Computed values

* aqueous reaction HF + C3H12O2Si3 (SMILES O[Si]1(O)C[SiH2]C[SiH2]C1) → SiF(OH)2(CH2SiH2CH2SiH2CH3), 1 M undissociated species in pure water, implicit solvent only: PBE0-D3(BJ)/SMD//B3LYP-D4 (remark: checked against only a few measurements; the continuum hydrates HF too weakly) reaction free energy at 25 °C -102.5 kJ mol⁻¹
* reaction in water with H2O2 and Zr(OH)3(OSi(OH)3) as reactants and Zr(OH)3(OOH) and Si(OH)4 as products, 1 M undissociated species in pure water, implicit solvent only: DLPNO-CCSD(T)/CBS//B3LYP-D4 plus ωB97M-V/SMD solvation (remark: checked against only a few measurements) reaction free energy at 25 °C 6.8 kJ mol⁻¹
* the aqueous reaction H2O2 + Ta(O)(OH)2(NHTa(O)(OH)2) → Ta(O)(OH)2(NH2) + Ta(O)(OH)2(OOH), undissociated molecules at 1 mol/L in pure water, no explicit solvent: PBE0-D3(BJ)/SMD//B3LYP-D4 (remark: checked against only a few measurements) reaction free energy at 25 °C -25.1 kJ mol⁻¹
* aqueous-phase reaction between SiF2(SiH3)2 and H2O2 forming SiF2(OOH)(SiH3) and SiH4, 1 M undissociated species in pure water, implicit solvent only: PBE0-D3(BJ)/SMD//B3LYP-D4 (remark: checked against only a few measurements) reaction free energy at 25 °C -78.4 kJ mol⁻¹